| crystal | case | method | remark | ¹⁷O a_iso [MHz] | smallest-magnitude principal value of the ¹⁷O hyperfine tensor [MHz] | intermediate-magnitude principal component of the oxygen-17 hyperfine interaction [MHz] | largest-magnitude principal value of the ¹⁷O hyperfine tensor [MHz] |
|---|---|---|---|---|---|---|---|
| InGaZnO4 in a low-density amorphous state at 5.53 g/cm³ | O atom (neighbours Zn at 1.88 Å (which has 2 O), Zn at 1.90 Å (4 O), In at 2.14 Å (5 O); 3.37 Å from the defect) at an O vacancy holding one H (charge 0; as H on metal; the missing O was bonded to 2 In, 1 Ga and 1 Zn; nearest metals Zn at 1.6 Å, In at 2.1 Å, In at 2.7 Å, Ga at 3.2 Å and Zn at 3.5 Å) | HSE06 on r²SCAN geometries | not checked against measurements; a learned potential made the glass; this form is never the stable one in HSE06 | -32.5 | -23.3 | -23.7 | -50.3 |
| amorphous multicomponent oxide with In, Ga and Zn cations in a mole ratio of 3:2:1 | O atom (neighbours Ga at 1.84 Å (which has 4 O), Ga at 1.88 Å (4 O), Zn at 2.02 Å (5 O); H at 2.22 Å; 2.22 Å from the defect) at interstitial H (charge 0; as H on metal; nearest metals Zn at 1.7 Å, Zn at 2.3 Å, Ga at 2.9 Å, Ga at 3.2 Å and Ga at 3.3 Å) | HSE06 on r²SCAN geometries | a learned potential made the glass; the structure isn't a minimum in HSE06; this form is never the stable one in HSE06 | -41.6 | -23.9 | -24.3 | -76.6 |
| amorphous multicomponent oxide with In, Ga and Zn cations in a mole ratio of 2:1:2 | O atom (neighbours Ga at 1.88 Å (which has 4 O), Zn at 1.95 Å (3 O), Zn at 2.23 Å (4 O), In at 2.23 Å (6 O); 2.42 Å from the defect) at an O vacancy (charge +1; the missing O was bonded to 2 In and 2 Zn; nearest metals Zn at 1.8 Å, Zn at 1.9 Å, In at 2.2 Å, In at 2.6 Å and Ga at 3.3 Å) | DFT (r2SCAN) | not checked against measurements; a learned potential made the glass; it may ionize in a larger cell; this form is never the stable one in HSE06 | -50.3 | -42.4 | -42.6 | -65.9 |
| In2O3 in the amorphous phase | O atom (neighbours In at 2.15 Å (which has 6 O), In at 2.18 Å (5 O), In at 2.23 Å (4 O), In at 2.43 Å (5 O); 2.9 Å from the defect) at an O vacancy (charge +1; the missing O was bonded to 3 In; nearest metals In at 1.9 Å, In at 2.0 Å, In at 2.9 Å, In at 3.6 Å and In at 3.7 Å) | LAK on r²SCAN geometries | not checked against measurements; a learned potential made the glass; it may ionize in a larger cell; this form is never the stable one in HSE06 | -47.5 | -39.0 | -39.2 | -64.4 |
| amorphous Ga-Zn-O with Ga:Zn = 1:2 | O atom (neighbours Ga at 1.84 Å (which has 3 O), Zn at 1.92 Å (4 O), Zn at 2.16 Å (4 O); 3.21 Å from the defect) at an O vacancy (charge +1; the missing O was bonded to 1 Ga and 3 Zn; nearest metals Ga at 1.6 Å, Zn at 2.3 Å, Zn at 2.4 Å, Zn at 2.5 Å and Ga at 3.5 Å) | LAK on r²SCAN geometries | not checked against measurements; a learned potential made the glass; this form is never the stable one in HSE06 | -39.7 | -27.4 | -28.0 | -63.9 |
| amorphous In-Ga-O with In:Ga = 1:5 | O atom (neighbours Ga at 1.88 Å (which has 4 O), Ga at 1.98 Å (5 O), Ga at 2.10 Å (5 O), Ga at 2.23 Å (6 O); H at 2.25 Å; 2.25 Å from the defect) at interstitial H (charge 0; as H on metal; nearest metals Ga at 2.1 Å, Ga at 2.2 Å, Ga at 2.9 Å, Ga at 2.9 Å and In at 3.1 Å) | DFT (r2SCAN) | a learned potential made the glass; the structure isn't a minimum in HSE06; this form is never the stable one in HSE06 | -30.4 | -16.0 | -16.4 | -58.8 |
| amorphous In-Ga-Zn oxide (In:Ga:Zn = 4:1:1) | O atom (neighbours In at 2.07 Å (which has 5 O), In at 2.08 Å (5 O), In at 2.14 Å (6 O); 2.42 Å from the defect) at an O vacancy (charge +1; the missing O was bonded to 3 In and 1 Zn; nearest metals In at 2.0 Å, In at 2.3 Å, Zn at 2.4 Å, In at 2.4 Å and Zn at 3.2 Å) | DFT (r2SCAN) | not checked against measurements; a learned potential made the glass; it may ionize in a larger cell; this form is never the stable one in HSE06 | -49.9 | -42.5 | -42.9 | -64.3 |
| amorphous multicomponent oxide with In, Ga and Zn cations in a mole ratio of 1:3:2 | O atom (neighbours Ga at 1.85 Å (which has 4 O), Ga at 1.86 Å (3 O), In at 2.15 Å (5 O); 3.1 Å from the defect) at an O vacancy holding one H (charge 0; as H on metal; the missing O was bonded to 3 Ga; nearest metals Ga at 1.7 Å, Ga at 2.0 Å, Ga at 2.1 Å, Ga at 3.4 Å and Ga at 3.6 Å) | DFT (r2SCAN) | not checked against measurements; a learned potential made the glass; this form is never the stable one in HSE06 | -64.0 | -41.0 | -42.0 | -108 |
| amorphous multicomponent oxide with In, Ga and Zn cations in a mole ratio of 3:1:2 | O atom (neighbours Ga at 1.84 Å (which has 4 O), Zn at 2.04 Å (5 O), In at 2.15 Å (6 O), In at 2.39 Å (5 O); 2.96 Å from the defect) at an O vacancy (charge +1; the missing O was bonded to 3 In; nearest metals In at 2.0 Å, In at 2.0 Å, In at 2.2 Å, Ga at 3.5 Å and Zn at 3.7 Å) | HSE06 on r²SCAN geometries | not checked against measurements; a learned potential made the glass; this form is never the stable one in HSE06 | -42.0 | -34.0 | -34.2 | -57.9 |
| amorphous In-Ga-Zn oxide (In:Ga:Zn = 2:3:1) | O atom (neighbours Ga at 1.81 Å (which has 3 O), Ga at 1.86 Å (4 O), In at 2.23 Å (6 O); 3.09 Å from the defect) at an O vacancy (charge +1; the missing O was bonded to 2 In and 2 Ga; nearest metals Ga at 1.9 Å, In at 2.0 Å, In at 2.6 Å, Ga at 2.7 Å and Zn at 3.0 Å) | HSE06 on r²SCAN geometries | not checked against measurements; a learned potential made the glass; this form is never the stable one in HSE06 | -54.0 | -37.0 | -37.7 | -87.3 |
| amorphous In-Zn-O with In:Zn = 1:2 | O atom (neighbours In at 2.15 Å (which has 4 O), In at 2.17 Å (5 O), In at 2.23 Å (4 O); 4.99 Å from the defect) with the most spin in its sphere at an O vacancy (charge +1; the missing O was bonded to 2 In and 2 Zn; nearest metals Zn at 2.1 Å, Zn at 2.2 Å, In at 2.3 Å, In at 2.6 Å and Zn at 3.3 Å) | DFT (r2SCAN) | not checked against measurements; a learned potential made the glass; it may ionize in a larger cell; this form is never the stable one in HSE06 | -117 | -92.0 | -92.0 | -168 |
| amorphous Ga-Zn oxide (Ga:Zn = 1:5) | O atom (neighbours Ga at 1.80 Å (which has 3 O), Zn at 1.94 Å (4 O), Zn at 2.00 Å (5 O); 3.05 Å from the defect) at an O vacancy (charge +1; the missing O was bonded to 2 Ga and 1 Zn; nearest metals Ga at 1.4 Å, Ga at 1.7 Å, Zn at 2.6 Å, Zn at 3.1 Å and Zn at 3.2 Å) | HSE06 on r²SCAN geometries | not checked against measurements; a learned potential made the glass; the structure isn't a minimum in HSE06; this form is never the stable one in HSE06 | -16.6 | -3.7 | -3.9 | -42.3 |
| amorphous In-Zn oxide (In:Zn = 1:1) | O atom (neighbours Zn at 1.99 Å (which has 4 O), Zn at 2.07 Å (4 O), In at 2.18 Å (6 O), In at 2.26 Å (4 O); 2.71 Å from the defect) at an O vacancy (charge +1; the missing O was bonded to 2 In and 1 Zn; nearest metals In at 2.0 Å, Zn at 2.1 Å, In at 2.2 Å, In at 3.1 Å and In at 3.3 Å) | HSE06 on r²SCAN geometries | not checked against measurements; a learned potential made the glass; it may ionize in a larger cell; this form is never the stable one in HSE06 | -46.6 | -35.2 | -35.5 | -69.2 |
| Ga2O3 in the amorphous phase | O atom (neighbours Ga at 1.87 Å (which has 4 O), Ga at 1.88 Å (5 O), Ga at 2.02 Å (5 O); 2.95 Å from the defect) at an O vacancy holding one H (charge 0; as H on metal; the missing O was bonded to 3 Ga; nearest metals Ga at 1.9 Å, Ga at 2.0 Å, Ga at 3.0 Å, Ga at 3.0 Å and Ga at 3.0 Å) | HSE06 on r²SCAN geometries | not checked against measurements; a learned potential made the glass; this form is never the stable one in HSE06 | -55.1 | -43.0 | -43.5 | -78.7 |
| amorphous multicomponent oxide with In, Ga and Zn cations in a mole ratio of 5:1:6 | O atom (neighbours Zn at 1.93 Å (which has 3 O), Zn at 2.00 Å (4 O), Zn at 2.01 Å (4 O), Zn at 2.01 Å (4 O); 2.21 Å from the defect) at an O vacancy (charge +1; the missing O was bonded to 1 In and 3 Zn; nearest metals In at 1.6 Å, Zn at 2.0 Å, Zn at 2.2 Å, Zn at 2.6 Å and Zn at 3.0 Å) | HSE06 on r²SCAN geometries | not checked against measurements; a learned potential made the glass; this form is never the stable one in HSE06 | -61.0 | -50.4 | -50.7 | -82.0 |
| amorphous In-Ga-Zn oxide (In:Ga:Zn = 1:4:1) | O atom (neighbours Ga at 1.87 Å (which has 4 O), Ga at 1.87 Å (4 O), Ga at 2.00 Å (4 O); 4.96 Å from the defect) at an O vacancy holding one H (charge 0; as H on metal; the missing O was bonded to 1 In, 2 Ga and 1 Zn; nearest metals Ga at 1.8 Å, Zn at 2.1 Å, In at 2.3 Å, Ga at 2.5 Å and Ga at 3.5 Å) | DFT (r2SCAN) | not checked against measurements; a learned potential made the glass; it may ionize in a larger cell; this form is never the stable one in HSE06 | -131 | -124 | -125 | -144 |
| amorphous Ga-Zn-O with Ga:Zn = 5:1 | O atom (neighbours Ga at 1.82 Å (which has 5 O), Ga at 1.85 Å (4 O), Zn at 2.14 Å (4 O); 1.62 Å from the defect) at an O vacancy holding one H (charge 0; as H on metal; the missing O was bonded to 2 Ga and 2 Zn; nearest metals Zn at 1.8 Å, Ga at 1.9 Å, Zn at 2.2 Å, Ga at 2.3 Å and Ga at 3.2 Å) | LAK on r²SCAN geometries | not checked against measurements; a learned potential made the glass; this form is never the stable one in HSE06 | -46.6 | -26.4 | -27.0 | -86.4 |
| amorphous In-Ga-O with In:Ga = 2:1 | O atom (neighbours In at 2.08 Å (which has 4 O), In at 2.09 Å (6 O), Ga at 2.21 Å (6 O), In at 2.60 Å (7 O); 3.53 Å from the defect) at an O vacancy (charge +1; the missing O was bonded to 2 In and 2 Ga; nearest metals In at 1.8 Å, Ga at 2.0 Å, In at 2.3 Å, Ga at 2.8 Å and Ga at 3.4 Å) | HSE06 on r²SCAN geometries | not checked against measurements; a learned potential made the glass; it may ionize in a larger cell; this form is never the stable one in HSE06 | -19.0 | -10.5 | -10.8 | -35.9 |
| amorphous In-Ga-Zn oxide (In:Ga:Zn = 4:2:3) | O atom (neighbours Zn at 1.99 Å (which has 4 O), Zn at 2.00 Å (4 O), In at 2.10 Å (4 O), In at 2.21 Å (4 O); 2.78 Å from the defect) at an O vacancy (charge +1; the missing O was bonded to 2 In and 1 Zn; nearest metals In at 2.0 Å, Zn at 2.1 Å, In at 2.2 Å, Ga at 3.5 Å and In at 3.5 Å) | DFT (r2SCAN) | not checked against measurements; a learned potential made the glass; it may ionize in a larger cell; this form is never the stable one in HSE06 | -141 | -124 | -125 | -175 |
| amorphous In-Ga-Zn oxide (In:Ga:Zn = 1:1:4) | O atom (neighbours Zn at 1.90 Å (which has 3 O), Zn at 1.97 Å (4 O), Zn at 1.98 Å (4 O), Zn at 2.25 Å (5 O); 2.46 Å from the defect) at interstitial H (charge 0; as H on metal; nearest metals Zn at 1.7 Å, In at 2.0 Å, Zn at 2.7 Å, In at 2.8 Å and Zn at 3.2 Å) | DFT (r2SCAN) | a learned potential made the glass; the structure isn't a minimum in HSE06; this form is never the stable one in HSE06 | -19.5 | 1.2 | 1.4 | -61.2 |
| amorphous In-Zn-O with In:Zn = 1:5 | O atom (neighbours Zn at 1.97 Å (which has 4 O), In at 2.13 Å (4 O), Zn at 2.23 Å (5 O), In at 2.23 Å (4 O); 2.23 Å from the defect) at an O vacancy (charge +1; the missing O was bonded to 3 In; nearest metals In at 2.0 Å, In at 2.0 Å, In at 2.2 Å, Zn at 3.2 Å and Zn at 3.2 Å) | LAK on r²SCAN geometries | not checked against measurements; a learned potential made the glass; it may ionize in a larger cell; this form is never the stable one in HSE06 | -61.7 | -50.2 | -50.9 | -84.0 |
| amorphous Ga-Zn-O with Ga:Zn = 1:1 | O atom (neighbours Zn at 1.97 Å (which has 4 O), Ga at 1.99 Å (3 O), Ga at 2.01 Å (4 O), Zn at 2.11 Å (4 O); 4.8 Å from the defect) at an O vacancy holding one H (charge 0; as H on metal; the missing O was bonded to 2 Ga and 1 Zn; nearest metals Ga at 1.8 Å, Zn at 2.0 Å, Ga at 2.9 Å, Zn at 3.0 Å and Zn at 3.1 Å) | DFT (r2SCAN) | not checked against measurements; a learned potential made the glass; this form is never the stable one in HSE06 | -73.1 | -61.8 | -62.0 | -95.5 |
| amorphous multicomponent oxide with In, Ga and Zn cations in a mole ratio of 1:3:6 | O atom (neighbours Zn at 1.90 Å (which has 2 O), Zn at 2.08 Å (4 O), Zn at 2.12 Å (4 O), Zn at 2.18 Å (4 O), Zn at 2.23 Å (5 O); 3.05 Å from the defect) at an O vacancy (charge +1; the missing O was bonded to 1 Ga and 3 Zn; nearest metals Zn at 1.7 Å, Zn at 2.0 Å, Zn at 2.6 Å, Ga at 2.7 Å and Ga at 3.4 Å) | HSE06 on r²SCAN geometries | not checked against measurements; a learned potential made the glass; this form is never the stable one in HSE06 | -47.5 | -36.3 | -37.4 | -68.7 |
| amorphous Ga-Zn-O with Ga:Zn = 2:1 | O atom (neighbours Ga at 1.86 Å (which has 4 O), Ga at 1.88 Å (4 O), Ga at 2.01 Å (4 O); 2.49 Å from the defect) at an O vacancy (charge +1; the missing O was bonded to 3 Ga; nearest metals Ga at 1.8 Å, Ga at 1.9 Å, Ga at 2.7 Å, Ga at 3.4 Å and Zn at 3.4 Å) | LAK on r²SCAN geometries | not checked against measurements; a learned potential made the glass; this form is never the stable one in HSE06 | -67.6 | -60.8 | -61.1 | -80.8 |
| amorphous In-Ga-O with In:Ga = 1:2 | O atom (neighbours Ga at 1.86 Å (which has 4 O), Ga at 1.86 Å (3 O), Ga at 1.95 Å (5 O); 2.84 Å from the defect) at an O vacancy (charge +1; the missing O was bonded to 3 Ga; nearest metals Ga at 1.9 Å, Ga at 2.0 Å, Ga at 2.5 Å, In at 3.2 Å and Ga at 3.3 Å) | HSE06 on r²SCAN geometries | not checked against measurements; a learned potential made the glass; it may ionize in a larger cell; this form is never the stable one in HSE06 | -64.6 | -57.0 | -57.2 | -79.6 |
| amorphous In-Ga-Zn oxide (In:Ga:Zn = 1:2:1) | O atom (neighbours Zn at 1.90 Å (which has 4 O), In at 2.15 Å (5 O), In at 2.16 Å (6 O); 5.32 Å from the defect) at an O vacancy holding one H (charge 0; as H on metal; the missing O was bonded to 1 In and 2 Ga; nearest metals Ga at 1.9 Å, Ga at 1.9 Å, Zn at 3.0 Å, Ga at 3.1 Å and Ga at 3.2 Å) | DFT (r2SCAN) | not checked against measurements; a learned potential made the glass; this form is never the stable one in HSE06 | -69.9 | -60.2 | -60.6 | -88.9 |
| amorphous In-Ga-O with In:Ga = 1:1 | O atom (neighbours In at 2.11 Å (which has 7 O), In at 2.13 Å (5 O), In at 2.17 Å (4 O), In at 2.27 Å (7 O); 2.96 Å from the defect) at an O vacancy (charge +1; the missing O was bonded to 3 In and 1 Ga; nearest metals In at 2.1 Å, In at 2.2 Å, In at 2.5 Å, Ga at 3.2 Å and Ga at 3.2 Å) | HSE06 on r²SCAN geometries | not checked against measurements; a learned potential made the glass; this form is never the stable one in HSE06 | -83.0 | -71.0 | -72.0 | -106 |
| amorphous multicomponent oxide with In, Ga and Zn cations in a mole ratio of 2:1:3 | O atom (neighbours Zn at 1.91 Å (which has 5 O), Zn at 2.01 Å (4 O), Zn at 2.04 Å (5 O), Zn at 2.09 Å (4 O); 2.38 Å from the defect) at interstitial H (charge 0; as H on metal; nearest metals Zn at 1.8 Å, Zn at 1.9 Å, Zn at 2.6 Å, Ga at 2.6 Å and Zn at 3.0 Å) | HSE06 on r²SCAN geometries | a learned potential made the glass; the structure isn't a minimum in HSE06; this form is never the stable one in HSE06 | -56.6 | -38.1 | -38.1 | -93.5 |
| amorphous multicomponent oxide with In, Ga and Zn cations in a mole ratio of 1:1:2 | O atom (neighbours Ga at 1.91 Å (which has 4 O), Zn at 1.93 Å (3 O), Zn at 2.01 Å (4 O); 3.32 Å from the defect) at an O vacancy (charge +1; the missing O was bonded to 1 In, 1 Ga and 2 Zn; nearest metals Zn at 1.7 Å, Zn at 2.0 Å, In at 2.3 Å, Ga at 2.9 Å and Ga at 3.7 Å) | LAK on r²SCAN geometries | not checked against measurements; a learned potential made the glass; this form is never the stable one in HSE06 | -31.9 | -23.3 | -23.8 | -48.5 |